Simulation summary

amorphous mixed oxide of indium, gallium and zinc in the atomic proportions 2:3:1, In atom (bonded to 5 O; 3.95 Å from the defect) at an O vacancy (charge 0; the missing O was bonded to 1 In and 2 Ga; nearest metals Ga at 1.7 Å, Ga at 1.8 Å, In at 2.6 Å, In at 3.2 Å and Zn at 3.5 Å); DFT (r2SCAN) (remark: such values missed their lab check, which had only other elements; a learned potential made the glass); ¹¹⁵In nuclear quadrupole coupling constant (C_Q): -248 MHz; EFG asymmetry parameter η: 0.75
amorphous mixed oxide of indium, gallium and zinc in the atomic proportions 5:1:6, In atom (bonded to 6 O; 2.83 Å from the defect) at interstitial H (charge -1; as a hydroxyl; nearest metals Zn at 2.6 Å, In at 2.7 Å, Ga at 2.8 Å, Zn at 2.8 Å and In at 2.8 Å); HSE06 on r2SCAN geometries (remark: such values missed their lab check, which had only other elements; a learned potential made the glass; it may ionize in a larger cell; metals trap two of the electrons, and in HSE06 such forms are almost never as stable as charge +1); ¹¹⁵In nuclear quadrupole coupling constant (C_Q): 216 MHz
non-crystalline In-Ga oxide of metal composition In:Ga = 3:1, In atom (bonded to 6 O at 2.08 to 2.32 Å), undefected host, quenched structure no. 7; HSE06 on r2SCAN geometries (remark: such values missed their lab check, which had only other elements; a learned potential made the glass); ¹¹⁵In nuclear quadrupole coupling constant (C_Q): -162 MHz
amorphous In-Zn oxide (In:Zn = 1:2), In atom (bonded to 5 O; to 6 O without the defect; 2.37 Å from the defect) at an O vacancy holding one H (charge +1; as H on metal; the missing O was bonded to 1 In and 3 Zn; nearest metals Zn at 1.9 Å, Zn at 1.9 Å, In at 2.4 Å, Zn at 2.8 Å and In at 3.0 Å); DFT (r2SCAN) (remark: such values missed their lab check, which had only other elements; a learned potential made the glass; includes a lasting rearrangement of the glass); ¹¹⁵In nuclear quadrupole coupling constant (C_Q): 139 MHz; EFG asymmetry parameter η: 0.76
amorphous mixed oxide of indium, gallium and zinc in the atomic proportions 3:1:1, In atom (neighbours O at 2.11, 2.12, 2.18, 2.19 and 2.45 Å; H at 1.85 Å; nearest metal Zn at 3.18 Å; 1.85 Å from the defect) at an O vacancy holding one H (charge -1; as H on metal; the missing O was bonded to 3 In and 1 Zn; nearest metals In at 2.0 Å, Zn at 2.2 Å, In at 2.3 Å, In at 2.3 Å and Ga at 3.0 Å); HSE06 on r2SCAN geometries (remark: such values missed their lab check, which had only other elements; a learned potential made the glass; it may ionize in a larger cell; metals trap two of the electrons, and in HSE06 such forms are almost never as stable as charge +1; includes a lasting rearrangement of the glass); ¹¹⁵In nuclear quadrupole coupling constant (C_Q): 227 MHz; EFG asymmetry parameter η: 0.79
amorphous mixed oxide of indium, gallium and zinc in the atomic proportions 4:1:1, In atom (bonded to 5 O; 3.44 Å from the defect) at interstitial H (charge +1; as a hydroxyl; nearest metals Zn at 2.3 Å, Ga at 2.5 Å, In at 2.6 Å, In at 3.4 Å and In at 3.4 Å); HSE06 on r2SCAN geometries (remark: such values missed their lab check, which had only other elements; a learned potential made the glass; includes a lasting rearrangement of the glass); ¹¹⁵In nuclear quadrupole coupling constant (C_Q): 261 MHz
amorphous In<sub>2</sub>O<sub>3</sub> (a-In<sub>2</sub>O<sub>3</sub>), In atom (bonded to 5 O at 2.12 to 2.18 Å) (the lower in coupling of 2 such), undefected host, quenched structure no. 7; HSE06 on r2SCAN geometries (remark: such values missed their lab check, which had only other elements; a learned potential made the glass); ¹¹⁵In nuclear quadrupole coupling constant (C_Q): 259 MHz
non-crystalline In-Ga oxide of metal composition In:Ga = 1:5, In atom (bonded to 5 O at 2.08 to 2.13 Å), undefected host, quenched structure no. 7; DFT (r2SCAN) (remark: such values missed their lab check, which had only other elements; a learned potential made the glass); ¹¹⁵In nuclear quadrupole coupling constant (C_Q): 161 MHz; EFG asymmetry parameter η: 0.15
amorphous mixed oxide of indium, gallium and zinc in the atomic proportions 10:1:1, In atom (bonded to 5 O at 2.04 to 2.19 Å), undefected host, quenched structure no. 7; HSE06 on r2SCAN geometries (remark: such values missed their lab check, which had only other elements; a learned potential made the glass); ¹¹⁵In nuclear quadrupole coupling constant (C_Q): 298 MHz
non-crystalline In-Zn oxide of metal composition In:Zn = 5:1, In atom (with a share of the trapped electrons; neighbours O at 2.12, 2.13, 2.23 and 2.34 Å; nearest metal In at 2.90 Å; 1.53 Å from the defect) at an O vacancy (charge 0; the missing O was bonded to 3 In; nearest metals In at 1.5 Å, In at 1.9 Å, In at 2.7 Å, In at 2.8 Å and Zn at 2.9 Å); DFT (r2SCAN) (remark: such values missed their lab check, which had only other elements; a learned potential made the glass; the sign means little, as η is near 1); ¹¹⁵In nuclear quadrupole coupling constant (C_Q): -137 MHz; EFG asymmetry parameter η: 0.96
amorphous mixed oxide of indium, gallium and zinc in the atomic proportions 5:1:3, In atom (bonded to 5 O; 3.75 Å from the defect) at interstitial H (charge -1; as H on metal; nearest metals Zn at 1.7 Å, In at 1.9 Å, Zn at 2.6 Å, In at 3.2 Å and In at 3.3 Å); LAK on r2SCAN geometries (remark: such values missed their lab check, which had only other elements; a learned potential made the glass; usually not the lowest form at this charge; includes a lasting rearrangement of the glass); ¹¹⁵In nuclear quadrupole coupling constant (C_Q): -367 MHz
amorphous mixed oxide of indium, gallium and zinc in the atomic proportions 3:1:2, In atom (bonded to 5 O and 1 H; to 6 O without the defect; 2.28 Å from the defect) at an O vacancy holding two H (charge +2; as one H on metal and a hydroxyl; the missing O was bonded to 4 In; nearest metals In at 2.1 Å, In at 2.3 Å, In at 2.3 Å, In at 2.6 Å and Ga at 3.5 Å); HSE06 on r2SCAN geometries (remark: such values missed their lab check, which had only other elements; a learned potential made the glass); ¹¹⁵In nuclear quadrupole coupling constant (C_Q): -155 MHz
amorphous In-Ga-Zn oxide (In:Ga:Zn = 3:2:1), In atom (bonded to 5 O; 3.48 Å from the defect) at an O vacancy holding one H (charge -1; as H on metal; the missing O was bonded to 2 In, 1 Ga and 1 Zn; nearest metals Ga at 2.1 Å, In at 2.1 Å, Zn at 2.5 Å, In at 2.5 Å and In at 3.6 Å); HSE06 on r2SCAN geometries (remark: such values missed their lab check, which had only other elements; a learned potential made the glass; metals trap two of the electrons, and in HSE06 such forms are almost never as stable as charge +1; includes a lasting rearrangement of the glass); ¹¹⁵In nuclear quadrupole coupling constant (C_Q): -194 MHz
amorphous mixed oxide of indium, gallium and zinc in the atomic proportions 1:3:2, In atom (bonded to 5 O; to 6 O without the defect; 2.25 Å from the defect) at an O vacancy (charge +2; the missing O was bonded to 1 In and 2 Ga; nearest metals In at 2.2 Å, Ga at 2.4 Å, Ga at 2.8 Å, Ga at 2.9 Å and Zn at 3.0 Å); DFT (r2SCAN) (remark: such values missed their lab check, which had only other elements; a learned potential made the glass); ¹¹⁵In nuclear quadrupole coupling constant (C_Q): -256 MHz; EFG asymmetry parameter η: 0.76
non-crystalline In-Ga oxide of metal composition In:Ga = 2:1, In atom (bonded to 5 O at 2.01 to 2.63 Å), undefected host, quenched structure no. 8; DFT (r2SCAN) (remark: such values missed their lab check, which had only other elements; a learned potential made the glass); ¹¹⁵In nuclear quadrupole coupling constant (C_Q): -340 MHz; EFG asymmetry parameter η: 0.54
amorphous mixed oxide of indium, gallium and zinc in the atomic proportions 1:1:2, In atom (bonded to 6 O; 3.62 Å from the defect) at interstitial H (charge -1; as a hydroxyl; nearest metals Zn at 2.5 Å, Zn at 2.6 Å, Zn at 2.6 Å, Zn at 2.6 Å and In at 2.7 Å); LAK on r2SCAN geometries (remark: such values missed their lab check, which had only other elements; a learned potential made the glass; it may ionize in a larger cell; metals trap two of the electrons, and in HSE06 such forms are almost never as stable as charge +1; includes a lasting rearrangement of the glass); ¹¹⁵In nuclear quadrupole coupling constant (C_Q): 126 MHz
amorphous mixed oxide of indium, gallium and zinc in the atomic proportions 2:1:2, In atom (bonded to 5 O; to 4 O without the defect; 2.52 Å from the defect) at interstitial H (charge -1; as a hydroxyl; nearest metals Zn at 2.4 Å, In at 2.5 Å, Zn at 2.7 Å, In at 2.9 Å and In at 3.0 Å); DFT (r2SCAN) (remark: such values missed their lab check, which had only other elements; a learned potential made the glass; it may ionize in a larger cell; metals trap two of the electrons, and in HSE06 such forms are almost never as stable as charge +1); ¹¹⁵In nuclear quadrupole coupling constant (C_Q): -145 MHz; EFG asymmetry parameter η: 0.68
non-crystalline In-Zn oxide of metal composition In:Zn = 2:1, In atom (neighbours O at 2.08, 2.12, 2.15 and 2.15 Å; H at 1.85 Å; nearest metal Zn at 3.13 Å; 1.85 Å from the defect) at an O vacancy holding two H (charge 0; as two H on metals; the missing O was bonded to 2 In and 2 Zn; nearest metals Zn at 2.1 Å, In at 2.3 Å, In at 2.5 Å, In at 3.0 Å and Zn at 3.3 Å); LAK on r2SCAN geometries (remark: such values missed their lab check, which had only other elements; a learned potential made the glass; includes a lasting rearrangement of the glass); ¹¹⁵In nuclear quadrupole coupling constant (C_Q): 241 MHz; EFG asymmetry parameter η: 0.34
amorphous mixed oxide of indium, gallium and zinc in the atomic proportions 2:1:3, In atom (bonded to 6 O; 3.69 Å from the defect) at two interstitial H from a split H2 (charge 0; as one H on metal and a hydroxyl; the metals nearest to either H are Zn at 1.7 Å, Zn at 1.8 Å, Zn at 2.2 Å, In at 2.6 Å and In at 2.8 Å); DFT (r2SCAN) (remark: such values missed their lab check, which had only other elements; a learned potential made the glass; the sign means little, as η is near 1); ¹¹⁵In nuclear quadrupole coupling constant (C_Q): 92 MHz; EFG asymmetry parameter η: 0.90
non-crystalline In-Zn oxide of metal composition In:Zn = 1:1, In atom (bonded to 5 O; 2.28 Å from the defect) at an O vacancy (charge +2; the missing O was bonded to 4 In; nearest metals In at 2.3 Å, In at 2.5 Å, In at 2.7 Å, In at 2.8 Å and Zn at 3.1 Å); HSE06 on r2SCAN geometries (remark: such values missed their lab check, which had only other elements; a learned potential made the glass; includes a lasting rearrangement of the glass); ¹¹⁵In nuclear quadrupole coupling constant (C_Q): 188 MHz
non-crystalline In-Ga oxide of metal composition In:Ga = 1:1, In atom (bonded to 6 O; 2.91 Å from the defect) at interstitial H (charge +1; as a hydroxyl; nearest metals Ga at 2.4 Å, Ga at 2.4 Å, In at 2.8 Å, In at 2.9 Å and Ga at 3.0 Å); DFT (r2SCAN) (remark: such values missed their lab check, which had only other elements; a learned potential made the glass; includes a lasting rearrangement of the glass); ¹¹⁵In nuclear quadrupole coupling constant (C_Q): 38 MHz; EFG asymmetry parameter η: 0.35
InGaZnO<sub>4</sub> (amorphous, quench rate = 3 K/ps), In atom (bonded to 5 O; 3.77 Å from the defect) at an O vacancy (charge +2; the missing O was bonded to 2 Ga and 2 Zn; nearest metals Ga at 2.1 Å, Zn at 2.2 Å, Zn at 2.3 Å, Ga at 2.4 Å and In at 3.4 Å); DFT (r2SCAN) (remark: such values missed their lab check, which had only other elements; a learned potential made the glass); ¹¹⁵In nuclear quadrupole coupling constant (C_Q): -254 MHz; EFG asymmetry parameter η: 0.74
amorphous In-Zn oxide (In:Zn = 1:5), In atom (bonded to 6 O at 2.13 to 2.23 Å), defect-free, quenched sample 3; DFT (r2SCAN) (remark: such values missed their lab check, which had only other elements; a learned potential made the glass); ¹¹⁵In nuclear quadrupole coupling constant (C_Q): 98 MHz; EFG asymmetry parameter η: 0.25
amorphous mixed oxide of indium, gallium and zinc in the atomic proportions 1:2:1, In atom (bonded to 5 O and 1 H; to 5 O without the defect; 1.87 Å from the defect) at an O vacancy holding one H (charge +1; as H on metal; the missing O was bonded to 1 In and 2 Zn; nearest metals Zn at 1.9 Å, In at 1.9 Å, Zn at 1.9 Å, Ga at 3.5 Å and Ga at 3.7 Å); DFT (r2SCAN) (remark: such values missed their lab check, which had only other elements; a learned potential made the glass; includes a lasting rearrangement of the glass; the sign means little, as η is near 1); ¹¹⁵In nuclear quadrupole coupling constant (C_Q): 139 MHz; EFG asymmetry parameter η: 0.90